formula  case  method  remark  base-10 logarithm of the reverse rate constant (s⁻¹) including zero-point energy at 125 °C  base-10 logarithm of the reverse rate constant (s⁻¹) including zero-point energy at 400 °C
Ge DB (Si3≡Ge•) near the relaxed-Si₀.₇₅Ge₀.₂₅(001)/SiO₂ interface  0.5 Å into the Si0.75Ge0.25 from interface 2, total charge 0, reaction: Ge• + HF → Ge-F + H  HISS + transition-state theory with a kT/h prefactor  one path at one site in one model; the released atom ends up bonded, not free; the products have a lower arrangement; not checked against measurements  -5.2  2.4
dangling-bond center P2O≡In• near the interface between Al₂O₃ and an In-terminated InP(001) substrate  0.4 Å into the InP from interface 2, the lower cation-terminated (001) face of InP against Al2O3, total charge +1, reaction: In-H → bare In + H in a nearby bond  HISS + transition-state theory with a kT/h prefactor  one path at one site in one model; the atom ends bonded to another, not bare; the bonds that change differ from those named; the products have a lower arrangement; not checked against measurements  3.7  7.7
singly coordinated O with a dangling bond, bonded to one Si, near the SiO₂/Si(001) interface, interface model 3  5.3 Å into the amorphous SiO2 from interface 1, total charge 0, reaction: O-H + H′2 → O-H′ + HH′  RPBE + transition-state theory with a kT/h prefactor  one path at one site in one model; the products have a lower arrangement; the same calculation in HSE06 missed its lab check  -22.0  -7.5
Si dangling bond with one Ge, one O and one Si neighbour near the interface of HfO₂/SiO₂ on (001)-oriented Si₀.₅Ge₀.₅ strained to Si  0.7 Å into the Si0.5Ge0.5 from interface 1, the upper (001) face of Si0.5Ge0.5 against SiO2, total charge +1, reaction: Si-H → bare Si + H in a nearby bond  r2SCAN + transition-state theory with a kT/h prefactor  one path at one site in one model; the same calculation in HSE06 missed its lab check  3.6  7.7
near-interfacial As-centered dangling bond in Al₂O₃-on-In₀.₅Ga₀.₅As(110) (back-bond atoms: 2 Ga, 1 In)  1.0 Å into the In0.5Ga0.5As from interface 1, the upper (110) face of In0.5Ga0.5As against Al2O3, total charge 0, reaction: among the atoms of As• + HF, a step that breaks As-H and forms As-H  r2SCAN+rVV10 + transition-state theory with a kT/h prefactor  one path at one site in one model; a more direct path may be much lower; not checked against measurements  -14.4  -3.0
Si₀.₅Ge₀.₅(001)/SiO₂ interface with Si₀.₅Ge₀.₅ pseudomorphically strained to Si  Si dangling bond (backed by two Si and one Ge, a model of the Pb1 centre) near the interface, 1.0 Å into the Si0.5Ge0.5 from interface 1, total charge -1, reaction: Si-H + H in a bond of the channel → bare Si + H2  HSE06 + transition-state theory with a kT/h prefactor  one path at one site in one model; the bonds that change differ from those named; the products have a lower arrangement; this method missed its lab check  0.1  5.5
an O vacancy near the interface of HfO2/SiO2 on Si(110)  0.5 Å into the amorphous SiO2 from interface 1, the upper (110) face of Si against SiO2, total charge 0, reaction: Si-Si + HF → Si-F + H-Si  RPBE + transition-state theory with a kT/h prefactor  one path at one site in one model; not checked against measurements  -15.4  -3.6
oxygen vacancy near the SiO₂/Ge(001) interface  0.5 Å into the amorphous SiO2 from interface 1, total charge 0, reaction: Si-Ge + H2 → Si-H + H-Ge  r2SCAN+rVV10 + transition-state theory with a kT/h prefactor  one path at one site in one model; an end point may not be fully relaxed; may include a change elsewhere in the stack; more than one step, with one saddle converged; not checked against measurements  -6.9  1.4
regular Zn-O bond near the interface of amorphous Al₂O₃ on ZnO(11-20)  0.1 Å into the ZnO from interface 1, total charge 0, reaction: Zn-O + H2 → Zn-H + H-O  r2SCAN+rVV10 + transition-state theory with a kT/h prefactor  one path at one site in one model; not checked against measurements  8.0  10.2
N_2O≡Si dangling bond near the Si(001)/Si₄O₅N₂ interface  1.9 Å into the amorphous Si4O5N2 from interface 1, total charge 0, reaction: Si-H + H2S → Si-SH + H2  HSE06 + transition-state theory with a kT/h prefactor  one path at one site in one model; an end point may not be fully relaxed; the products have a lower arrangement; not checked against measurements  -13.3  -2.3
dangling bond of N3≡Ga• type near the SiO₂ interface with both polar faces of GaN  0.7 Å into the GaN from interface 1, the Ga face, (0001), of GaN against SiO2, total charge 0, reaction: among the atoms of Ga-H + H′2, a step that breaks Ga-O, Ga-H and H-H and forms Ga-H and H-H  HISS + transition-state theory with a kT/h prefactor  one path at one site in one model; a more direct path may be much lower; the products have a lower arrangement; not checked against measurements  8.2  10.3
near-interface V_S, amorphous HfO₂ on 1L MoS₂  1.5 Å into the monolayer MoS2 from interface 2, total charge +1, reaction: H in the S vacancy → the vacancy + H on a nearby anion  HISS + transition-state theory with a kT/h prefactor  one path at one site in one model; the products have a lower arrangement; not checked against measurements  -20.0  -6.3